When HCN on Al-terminated Ni₂Al₃(101̄1) is calculated with RPBE//rev-vdW-DF2 (remark: the same calculation in rev-vdW-DF2 missed its lab check on binding energies), the harmonic free energy of adsorption at 10 Pa (200 °C) is -0.47 eV, the harmonic free energy of adsorption at 10 Pa (300 °C) is -0.20 eV and the harmonic free energy of adsorption at 10 Pa (400 °C) is 0.06 eV.
We ran rev-vdW-DF2 on Al(C₂H₅)₃ adsorbed on Al-terminated D023-ZrAl₃(110) (remark: this method missed its lab check on binding energies; some starts fell apart, so it may be short-lived) and found that its harmonic free energy of adsorption at 10 Pa (200 °C) is 0.09 eV, its harmonic free energy of adsorption at 10 Pa (300 °C) is 0.39 eV and its harmonic free energy of adsorption at 10 Pa (400 °C) is 0.68 eV.
We ran rev-vdW-DF2 on CH₃C(CH₂)CH₃ adsorbed on Al/Cu-terminated η2-CuAl(001) (axes b < c < a) (remark: this method missed its lab check on binding energies) and found that its harmonic free energy of adsorption at 10 Pa (200 °C) is 0.18 eV, its harmonic free energy of adsorption at 10 Pa (300 °C) is 0.45 eV and its harmonic free energy of adsorption at 10 Pa (400 °C) is 0.73 eV.
When Al(CH₃CH(CH₂)CH₃)2(Me-amd)(ads) on RhAl(110) (Al/Rh termination) (Me-amd: N,N'-dimethylacetamidinate) is calculated with rev-vdW-DF2 (remark: this method missed its lab check on binding energies), the harmonic free energy of adsorption at 10 Pa (300 °C) is 0.03 eV and the harmonic free energy of adsorption at 10 Pa (400 °C) is 0.39 eV.
When the Al(CH₃)F₂ adsorbate on Pt(111) is calculated with optB88-vdW//rev-vdW-DF2 (remark: the same calculation in rev-vdW-DF2 missed its lab check on binding energies; a bond is so stretched that an adsorbate may be little more than its pieces), the harmonic free energy of adsorption at 10 Pa (200 °C) is -0.47 eV, the harmonic free energy of adsorption at 10 Pa (300 °C) is -0.21 eV and the harmonic free energy of adsorption at 10 Pa (400 °C) is 0.04 eV.
When adsorbed Al(CH₃CH(CH₂)CH₃)3 on the aluminum-terminated (100) surface of NiAl is calculated with rev-vdW-DF2 (remark: this method missed its lab check on binding energies; some starts fell apart, so it may be short-lived), the harmonic free energy of adsorption at 10 Pa (200 °C) is -0.33 eV, the harmonic free energy of adsorption at 10 Pa (300 °C) is -0.03 eV and the harmonic free energy of adsorption at 10 Pa (400 °C) is 0.28 eV.
We ran rev-vdW-DF2 on AlH2(Me-amd) adsorbed on Al/Cu-terminated θ-CuAl2(101) (Me-amd: N,N'-dimethylacetamidinate) (remark: this method missed its lab check on binding energies) and found that its harmonic free energy of adsorption at 10 Pa (200 °C) is -0.03 eV, its harmonic free energy of adsorption at 10 Pa (300 °C) is 0.28 eV and its harmonic free energy of adsorption at 10 Pa (400 °C) is 0.60 eV.
When HI adsorbed on Si/Ti-terminated Ti5Si3(0001) is calculated with rev-vdW-DF2 (remark: this method missed its lab check on binding energies; the program warned about an electronic state; some starts fell apart, so it may be short-lived), the harmonic free energy of adsorption at 10 Pa (200 °C) is 0.22 eV, the harmonic free energy of adsorption at 10 Pa (300 °C) is 0.44 eV and the harmonic free energy of adsorption at 10 Pa (400 °C) is 0.66 eV.